DFT results

reaction chd* → cyclo[CH2CHCHCHCHCH]* + H* on Ir(111) precovered with 2.5 Me-amd per nm², 1.61 nm² cell, Me-amd: N,N'-dimethylacetamidinate, chd: 1,3-cyclohexadiene by harmonic transition-state theory on optB88-vdW//rev-vdW-DF2 (remark: the same calculation in rev-vdW-DF2 missed its lab check on clean surfaces' barriers; may be too fast, as any rise to the separated fragments isn't counted) -> log10 of the forward rate coefficient in s⁻¹ at 200 °C 4.9, log10 of the forward rate coefficient in s⁻¹ at 300 °C 6.3, log10 of the forward rate coefficient in s⁻¹ at 400 °C 7.3
CH₂CH(ads) → CH₂C(ads) + H(ads) on HfN(100) with mixed Hf/N termination by harmonic transition-state theory on r2SCAN+rVV10//rev-vdW-DF2 (remark: the same calculation in rev-vdW-DF2 missed its lab check on barriers) -> log10 of the forward rate coefficient in s⁻¹ at 200 °C 0.9, log10 of the forward rate coefficient in s⁻¹ at 300 °C 2.9, log10 of the forward rate coefficient in s⁻¹ at 400 °C 4.3, log10 k_b (s⁻¹ per site, unit coverages) at 300 °C 5.1
reaction Ru(tmm)(CO)3* + O* → Ru(tmm)(CO)2* + CO2* on Ru(10-15) precovered with 8.9 O per nm², 1.69 nm² cell, tmm: trimethylenemethane by harmonic transition-state theory on RPBE//rev-vdW-DF2 (remark: the layer rearranges into a higher form than its reference, and a lower one may exist; an adsorbed state may be short-lived; the layer rearranges into a lower form than its reference; the layer has a lower arrangement that the search missed; the barrier may be far too high, as the path may not begin at the reactant's lowest pose; the search may have missed a lower arrangement of the layer; the barrier may be too low, as DFT didn't follow the whole path; DFT didn't follow the whole path; may be too fast, as any rise to the separated fragments isn't counted) -> log10 k_fwd (s⁻¹ per site, unit coverages) at 200 °C -5.7, log10 k_fwd (s⁻¹ per site, unit coverages) at 300 °C -2.4, log10 k_fwd (s⁻¹ per site, unit coverages) at 400 °C -0.1
surface reaction SiF₄* → SiF₃* + F* over Si-terminated Mo₃Si(110) with a preadsorbed F density of 14.8 per nm², slab cell with a surface area of 1.35 nm² by harmonic transition-state theory on RPBE//rev-vdW-DF2 (remark: the surface itself rearranges; the layer rearranges into a lower form than its reference; the layer has a lower arrangement that the search missed; the barrier may be too high, as the path starts above the reactants' lowest state; counts from the reactant's rearranged layer; the top may be too high, as its layer is in a higher form than the reactant's; may include a further rebuilding of the surface) -> log10 of the forward rate coefficient in s⁻¹ at 200 °C -27.0, log10 of the forward rate coefficient in s⁻¹ at 300 °C -20.4, log10 of the forward rate coefficient in s⁻¹ at 400 °C -15.7
TiI₄* + H* → TiI₃* + HI* step on Al-terminated Al₃Ti(110) bearing a H precoverage of 17.1 atoms per nm², slab cell with a surface area of 1.4 nm² by harmonic transition-state theory on RPBE//rev-vdW-DF2 (remark: the surface itself rearranges; the layer rearranges into a higher form than its reference, and a lower one may exist; an adsorbed state may be short-lived; it may split as it lands; close to its periodic image, so may depend on the cell's size; the search may have missed a lower arrangement of the layer; may be too fast, as any rise to the separated fragments isn't counted) -> log10 k_fwd (s⁻¹ per site, unit coverages) at 200 °C -0.3, log10 k_fwd (s⁻¹ per site, unit coverages) at 300 °C 2.0, log10 k_fwd (s⁻¹ per site, unit coverages) at 400 °C 3.7
elementary step CH₃CHCHC* + * → CH₂CHCHC* + H* on Rh(100) by harmonic transition-state theory on rev-vdW-DF2 (remark: this method missed its lab check on barriers) -> log10 of the forward rate coefficient in s⁻¹ at 200 °C 8.1, log10 of the forward rate coefficient in s⁻¹ at 300 °C 8.8, log10 of the forward rate coefficient in s⁻¹ at 400 °C 9.3, log10 k_b (s⁻¹ per site, unit coverages) at 300 °C 6.5
reaction Ti(cyclo[CCHCHCHCHCH])* → Ti* + cyclo[CCHCHCHCHCH]* on Si/Ti-terminated C54-TiSi2(131) (axes a < b < c) by harmonic transition-state theory on RPBE//rev-vdW-DF2 -> log10 of the forward rate coefficient in s⁻¹ at 200 °C -5.6, log10 of the forward rate coefficient in s⁻¹ at 300 °C -2.3, log10 of the forward rate coefficient in s⁻¹ at 400 °C 0.0, log10 k_b (s⁻¹ per site, unit coverages) at 300 °C 5.6
reaction Mo((CH₃)₃CN)2(N(CH₃)₂)2* → Mo((CH₃)₃CN)(N(CH₃)₂)2* + (CH₃)₃CN* on Mo(110) precovered with 14.3 Al per nm², slab cell with a surface area of 1.75 nm² by harmonic transition-state theory on optB88-vdW//rev-vdW-DF2 (remark: the same calculation in rev-vdW-DF2 missed its lab check on clean surfaces' barriers; the saddle has no imaginary mode on a rigid slab; may be too fast, as any rise to the separated fragments isn't counted) -> log10 of the forward rate coefficient in s⁻¹ at 200 °C 6.4, log10 of the forward rate coefficient in s⁻¹ at 300 °C 7.4, log10 of the forward rate coefficient in s⁻¹ at 400 °C 8.1, log10 of the reaction probability per incident gas molecule at 300 °C 0.0